Calculated properties

Calculations on Cr<sub>2</sub>Cs<sub>2</sub>In<sub>2</sub>O<sub>7</sub> [P-31m] with PBE+U yield a formation enthalpy of -1.97 eV per atom. With PBE, we obtain for ordered W<sub>0.5</sub>Mo<sub>0.5</sub>Si<sub>2</sub> [P2] (remark: doubtful: it includes the strain energy of another functional's geometry) a formation enthalpy of -0.37 eV per atom. Calculations on Ga4TeSeS2 [P3m1] with PBE+D3(BJ) yield a formation enthalpy of -0.54 eV per atom. Calculations on PbSrHf2O6 [P4/mmm] with PBEsol yield a formation enthalpy of -3.00 eV per atom.